DFT results

Q: What does at 1550 nm, r²SCAN carried to HSE06's gap by Miller's rule give for monoclinic N2OS3 [Cc, no. 9] (wavelength: 1550)?
A: The maximum phase-matched d_eff at 1550 nm is 3.91 pm/V, the squared phase-matched non-linear coefficient over refractive index cubed at 1550 nm is 2.54 pm²/V², the powder SHG coefficient at 1550 nm is 7.88 pm/V and the largest nonlinear optical coefficient d at 1550 nm with all waves polarised in the same direction is 15.01 pm/V.

Q: What does at 1550 nm, r²SCAN carried to HSE06's gap by Miller's rule give for orthorhombic Bi2MoO6 [Pca21, no. 29] (wavelength: 1550)?
A: The maximum phase-matched d_eff at 1550 nm is 3.83 pm/V, the squared phase-matched non-linear coefficient over refractive index cubed at 1550 nm is 1.18 pm²/V², the powder SHG coefficient at 1550 nm is 5.45 pm/V and the largest nonlinear optical coefficient d at 1550 nm with all waves polarised in the same direction is 6.72 pm/V.